BiO2 (P42/mnm) by r2SCAN => nearest-neighbour bond length d(Bi–O) 2.22 Å
InSCl (P2_1/c, monoclinic) by r2SCAN+rVV10 => nearest-neighbour bond length d(In–S) 2.49 Å, nearest-neighbour bond length d(In–Cl) 2.65 Å
Ce2Pd2Pb (P4/mbm, tetragonal) by r2SCAN => distance between nearest palladium atoms 2.79 Å, nearest-neighbour bond length d(Ce–Pd) 2.94 Å, nearest-neighbour bond length d(Pd–Pb) 3.15 Å
LiI·2H2O (P-1) by r2SCAN+rVV10 => nearest-neighbour bond length d(O–H) 0.97 Å, nearest-neighbour bond length d(Li–O) 2.02 Å, nearest-neighbour bond length d(H–I) 2.53 Å
kesterite copper magnesium tin selenide by r2SCAN => nearest-neighbour bond length d(Cu–Se) 2.42 Å, nearest-neighbour bond length d(Mg–Se) 2.57 Å, nearest-neighbour bond length d(Sn–Se) 2.58 Å
NiAs-type ScTe (P63/mmc) by r2SCAN+rVV10 => nearest-neighbour bond length d(Sc–Te) 2.94 Å
Sn2(BF4)F3 (Pnma) by r2SCAN+rVV10 => nearest-neighbour bond length d(B–F) 1.40 Å, nearest-neighbour bond length d(Sn–F) 2.10 Å
CuPS3 (R-3, rhombohedral) by r2SCAN+rVV10 => nearest-neighbour bond length d(P–S) 2.03 Å, nearest-neighbour bond length d(Cu–S) 2.49 Å
half-Heusler MgNiBi by r2SCAN => nearest-neighbour bond length d(Mg–Ni) 2.68 Å, nearest-neighbour bond length d(Ni–Bi) 2.68 Å
In2TeO6 (P321) by r2SCAN => nearest-neighbour bond length d(Te–O) 1.92 Å, nearest-neighbour bond length d(In–O) 2.11 Å
CrNiP (Pnma, orthorhombic) by r2SCAN => nearest-neighbour bond length d(Ni–P) 2.22 Å, nearest-neighbour bond length d(Cr–P) 2.43 Å
stannite Cu2BeSnS4 by r2SCAN => nearest-neighbour bond length d(Be–S) 2.13 Å, nearest-neighbour bond length d(Cu–S) 2.29 Å, nearest-neighbour bond length d(Sn–S) 2.44 Å